Calculated properties

## a-In0.43Ga0.4Zn0.17O1.415
r2SCAN results
remark: a learned potential made the glass
static dielectric constant: 14.000

## a-Ta0.7Si0.17Hf0.13O2.35
r2SCAN results
remark: a learned potential made the glass
static dielectric constant: 14.964

## amorphous Si40La37Al23 oxide
r2SCAN results
remark: a learned potential made the glass
static dielectric constant: 11.580

## a-Ge0.93Zn0.07O1.93
r2SCAN results
remark: a learned potential made the glass
static dielectric constant: 6.086

## amorphous Al14Ta9Te77 oxide
r2SCAN results
remark: a learned potential made the glass
static dielectric constant: 18.117

## a-Mg0.28In0.26Sn0.23Zn0.23O1.36
r2SCAN results
remark: a learned potential made the glass
static dielectric constant: 14.482

## a-Ge10S74Se5Te11
r2SCAN results
remark: a learned potential made the glass
static dielectric constant: 7.131

## a-Al0.65Ca0.19P0.16O1.565
r2SCAN results
remark: a learned potential made the glass
static dielectric constant: 7.944